Calculated properties

Q: What does rev-vdW-DF2//r²SCAN+rVV10 give for the reaction Mo(CO)5* + H2 → Mo(CO)4(H2)* + CO on amorphous SiO2 (OH density 4.1 nm⁻²) bearing the surface product of Mo(CO)6 → Mo(CO)5* + CO (1.45 nm² surface unit cell) (remark: not checked against measurements; a higher saddle may lie on the way; an unconfirmed saddle; one patch of a glass that a learned potential made; the slab has a lower form)?
A: The activation barrier (from the adsorbed state) is 1.21 eV and the transition-state energy (relative to the separated reactants) is 1.09 eV.

Q: What does RPBE//r²SCAN+rVV10 give for the etch step *WF4 + *F → WF5(g) (the W is an adatom, and takes F from the terrace) on W(110) with 8.0 F/nm² on the terrace (surface unit cell of 1.13 nm²) (remark: not checked against measurements; a higher saddle may lie on the way)?
A: The activation barrier is 0.81 eV and the reverse barrier (from the adsorbed products) is 0.21 eV.

Q: What does optB88-vdW//r²SCAN+rVV10 give for the reaction EtOH → C2H5O* + H* (by C-H scission; EtOH = ethanol) on bare Ru(0001) (1.01 nm² cell) (remark: r2SCAN+rVV10 missed its lab check on barriers)?
A: The activation barrier (from the adsorbed state) is 0.70 eV and the transition-state energy (relative to the separated reactants) is -0.15 eV.

Q: What does r²SCAN+rVV10 give for the reaction O-H* + O-HfCl3* → (O)2HfCl2* + HCl (later ligand exchange; following O-H* + HfCl4 → O-HfCl3* + HCl; the grafted Hf is bonded to one O and one OH of the surface) on amorphous InGaZnO4 with a surface OH concentration of 6.9 per nm² (surface cell area 1.16 nm²) (remark: this method missed its lab check on barriers; a higher saddle may lie on the way; no saddle was found; one patch of a glass that a learned potential made)?
A: The activation barrier is 1.57 eV.

Task: estimate the r²SCAN+rVV10 result for the reaction In(CH3)3(g) → In(CH3)2* + CH3* (dissociative adsorption; In(CH3)2 goes to the N atom and CH3 to the Al atom) at two bonded surface atoms (bare Al and bare N) on clean AlN(11-20) surface (surface cell area 1.07 nm²) (remark: this method missed its lab check on barriers; a lower path may exist; the saddle covers only part of the step).
Answer: activation barrier (from the adsorbed state) 0.35 eV and transition-state energy (relative to the separated reactants) -1.97 eV

Q: What does ωB97M-V//r²SCAN+rVV10 give for the reaction Si2H6(g) → SiH3* + SiH3* (dissociative adsorption) at the two atoms of one dimer (bare Ge and bare Ge) on 2×1-reconstructed Si(001), otherwise H-terminated (surface cell area 2.36 nm²) (remark: r2SCAN+rVV10 missed its lab check on barriers)?
A: The activation barrier (from the adsorbed state) is 1.00 eV, the transition-state energy (relative to the separated reactants) is 0.46 eV, the reverse barrier is 2.88 eV and the overall barrier (largest rise from any state to a later one) is 1.00 eV.

Task: estimate the rev-vdW-DF2//r²SCAN+rVV10 result for the reaction MoO2Cl2 → MoO2Cl* + Cl* on wurtzite CoO(0001) with 5.7 bridging OH per nm² (a model of native cobalt oxide) (1.40 nm² surface unit cell) (remark: r2SCAN+rVV10 missed its lab check on barriers; includes a rearrangement of the surface; other bonds change too; this method nearly closes the oxide's gap).
Answer: activation barrier (from the adsorbed state) 0.57 eV

Task: estimate the RPBE//r²SCAN+rVV10 result for the reaction GeH3CH3(g) → GeH2CH3* + H* (dissociative adsorption) at neighbouring atoms of two dimers in one row (bare Si and bare Si) on clean Si(001)-2×1 (2.36 nm² cell) (remark: r2SCAN+rVV10 missed its lab check on barriers).
Answer: activation barrier (from the adsorbed state) 0.48 eV and transition-state energy (relative to the separated reactants) 0.39 eV

Task: estimate the RPBE//r²SCAN+rVV10 result for the reaction H* + H* → H2(g) (recombinative desorption) at neighbouring atoms of two dimers in one row (Si-H and Si-H) on H-covered Si(001)-2×1, with one Sn atom in the nearest like top site that isn't bonded to the site (surface cell area 2.36 nm²) (remark: r2SCAN+rVV10 missed its lab check on barriers).
Answer: activation barrier 2.12 eV, reverse barrier (from the adsorbed products) 0.01 eV and overall barrier (largest rise from any state to a later one, desorption included) 2.12 eV

Task: estimate the rev-vdW-DF2//r²SCAN+rVV10 result for the etch step (*Ge)2(*GeH)GeH + HBr(g) → (*Ge)2GeHBr + *GeH2 (HBr breaking the Ge-Ge dimer bond) on (100) germanium with a 2×1 dimer reconstruction and every dimer atom singly H-terminated (1.28 nm² supercell) (remark: r2SCAN+rVV10 missed its lab check on barriers; a lower path may exist).
Answer: activation barrier (from the adsorbed state) 1.05 eV, transition-state energy (relative to the separated reactants) 0.88 eV, reverse barrier 1.57 eV and overall barrier (largest rise from any state to a later one) 1.05 eV

Task: estimate the rev-vdW-DF2//r²SCAN+rVV10 result for the reaction Cl* + H* → HCl(g) (recombinative desorption) at neighbouring atoms of two dimers in one row (Si-Cl and Si-H) on otherwise clean Si0.25Ge0.75(001)-2×1 (surface cell area 2.51 nm²) (remark: r2SCAN+rVV10 missed its lab check on barriers; one random arrangement of the alloy; the saddle may be that of another motion).
Answer: activation barrier 2.16 eV, reverse barrier (from the adsorbed products) 0.04 eV and overall barrier (largest rise from any state to a later one, desorption included) 2.41 eV

Task: estimate the optB88-vdW//r²SCAN+rVV10 result for the reaction Ru(chd)(CO)2* + H2 → Ru(chd)(CO)2(H2) (which leaves the surface) on amorphous Si3N4 with 4.3 NH2 and 4.3 NH per nm², carrying the product of Ru(chd)(CO)3 → Ru(chd)(CO)2* + CO (1.16 nm² cell) (remark: not checked against measurements; its edge-sharing tetrahedra may be unusually reactive; one patch of a glass that a learned potential made; the slab has a lower form).
Answer: activation barrier (from the adsorbed state) 0.84 eV, transition-state energy (relative to the separated reactants) 0.63 eV, reaction energy (from the separated reactants to the adsorbed products) 0.17 eV, reaction energy (from the separated reactants to the separated products) 0.96 eV and desorption energy of the gaseous product 0.78 eV

Q: What does r²SCAN+rVV10 give for the reaction C3H9Si* + H2O → C3H10OSi + H* at a full inhibitor layer of (dimethylamino)trimethylsilane (bound by SiMe3(NMe2) + H* → SiC3H9* + C2H7N; 3.9 per nm²) on OH-terminated amorphous Ta2O5 (4.7 OH nm⁻²) (1.27 nm² surface unit cell) (remark: this method missed its lab check on layers' densities and losses; a higher saddle may lie on the way; one patch of a glass that a learned potential made; the slab has a lower form)?
A: The activation barrier (from the adsorbed state) is 1.82 eV and the transition-state energy (relative to the separated reactants) is 1.03 eV.

Q: What does RPBE//r²SCAN+rVV10 give for the reaction SiMe3(NMe2) → SiMe3* + NMe2* (SiMe3(NMe2) = (dimethylamino)trimethylsilane) on bare WC(0001), ending in W (0.88 nm² cell) (remark: r2SCAN+rVV10 missed its lab check on barriers; a higher saddle may lie on the way; a lower, reacted state exists; an unconfirmed saddle)?
A: The activation barrier (from the adsorbed state) is 0.94 eV.

Q: What does RPBE//r²SCAN+rVV10 give for the reaction OctSH → SH* + C8H17* (OctSH = 1-octanethiol) on clean Cu(111) surface (1.48 nm² surface unit cell) (remark: r2SCAN+rVV10 missed its lab check on barriers)?
A: The activation barrier (from the adsorbed state) is 1.08 eV and the transition-state energy (relative to the separated reactants) is 1.61 eV.

Q: What does rev-vdW-DF2//r²SCAN+rVV10 give for the reaction SiH3Me → SiH2Me* + H* (SiH3Me = methylsilane) on amorphous Al2O3 with 7.2 OH per nm² (1.11 nm² cell) (remark: r2SCAN+rVV10 missed its lab check on barriers; includes a surface proton's move; one patch of a glass that a learned potential made; the slab has a lower form)?
A: The activation barrier (from the adsorbed state) is 0.99 eV.

Q: What does r²SCAN+rVV10 give for the ligand transfer F* + Si(CH3)4 → CH3* + SiF(CH3)3, which hands CH3 to a top In atom (originally bonded to 3 O and 3 F) on fluorinated bixbyite In2O3(111) with 3.4 F/nm² (surface unit cell of 1.78 nm²) (remark: this method missed its lab check on barriers)?
A: The activation barrier (from the adsorbed state) is 1.64 eV, the transition-state energy (relative to the separated reactants) is 1.25 eV, the reverse barrier (from the adsorbed products) is 1.55 eV and the overall barrier (largest rise from any state to a later one, desorption included) is 1.64 eV.

Task: estimate the ωB97M-V//r²SCAN+rVV10 result for the reaction O-H* + Ir(acac)3 → O-Ir(acac)2* + Hacac (first ligand exchange) on hydroxylated monoclinic HfO2(-111) with 2.3×10¹⁴ cm⁻² terminal and 2.3×10¹⁴ cm⁻² bridging OH groups (surface cell area 1.31 nm²) (remark: r2SCAN+rVV10 missed its lab check on barriers; crowded by its periodic images).
Answer: activation barrier (from the adsorbed state) 1.61 eV and reverse barrier (from the adsorbed state) 2.61 eV

Q: What does RPBE//r²SCAN+rVV10 give for the reaction SiMe3(NMe2) → SiMe3* + NMe2* (dissociative adsorption) on Ag(111) clean surface (surface cell area 1.15 nm²) (remark: r2SCAN+rVV10 missed its lab check on barriers)?
A: The activation barrier (from the adsorbed state) is 2.61 eV, the transition-state energy (relative to the separated reactants) is 3.24 eV, the reverse barrier is 0.85 eV and the overall barrier (largest rise from any state to a later one) is 3.24 eV.

Task: estimate the r²SCAN+rVV10 result for the etch step XeF2(g) → F (on 1 Al) + XeF (on 1 Ni) (XeF2 breaking its Xe-F bond) on clean NiAl(110) (surface unit cell of 0.92 nm²) (remark: not checked against measurements; no saddle was found).
Answer: activation barrier (from the start of the path) 0.00 eV

Task: estimate the RPBE//r²SCAN+rVV10 result for the reaction S (adatom) + Si (top layer) → S (top layer) + Si (adatom) (an adatom's exchange into the top layer) on clean Si(001)-2×1 (2.36 nm² cell) (remark: not checked against measurements; a bare dimer is flat rather than buckled in some state; its electronic state is in doubt).
Answer: activation barrier 1.85 eV and reverse barrier 0.82 eV

Q: What does r²SCAN+rVV10 give for the ligand transfer F* + SiCl(CH3)3 → Cl* + SiF(CH3)3, which hands Cl to a top Zr atom (originally bonded to 6 F) on β-ZrF4(100) surface (surface unit cell of 1.54 nm²) (remark: this method missed its lab check on barriers; a lower path may exist)?
A: The activation barrier (from the adsorbed state) is 1.00 eV, the transition-state energy (relative to the separated reactants) is -0.05 eV, the reverse barrier (from the adsorbed products) is 0.97 eV and the overall barrier (largest rise from any state to a later one, desorption included) is 1.00 eV.

Q: What does rev-vdW-DF2 on r²SCAN+rVV10 geometries give for the reaction Si-CH3 + H2 → Si-H + CH4 of one molecule with one Si-CH3 bond in methyl-terminated OSG (SiCOH) with Me/Si = 1.0 (Si22C22O33H66 cell) (via the lowest-energy TS located among the bonds studied) (remark: barely checked against measurements; the glass is a bond-switching model; probably about 0.2 eV too low, to judge by coupled cluster on molecules)?
A: The activation barrier (from the molecule's lowest state beside the bond) is 2.83 eV.

Task: estimate the RPBE//r²SCAN+rVV10 result for the reaction Co(C5H5)(CO)* → Co(C5H5)* + CO* (further dissociation; following CoCp(CO)2 → Co(C5H5)(CO)* + CO*; the grafted Co is bonded to three Ir of the surface) on bare Ir(111) (1.02 nm² cell) (remark: not checked against measurements; a structure isn't fully relaxed; other bonds change too; the saddle may be that of another motion).
Answer: activation barrier (from the start of the path) -0.02 eV and overall barrier (largest rise from any state to a later one) 0.01 eV